{"compound": "bare Pt(111)", "system": "one impact of a neutral 4 eV Xe atom, incident at 45° from the normal, on a line that passes 1.72 Å from Pt at the top and 1.99 Å from Pt at the top, slab at 0 K", "method": "r2SCAN molecular dynamics", "remark": "not checked against measurements; one trajectory, not a mean", "number of unhealed bond breaks in the slab": 0.00}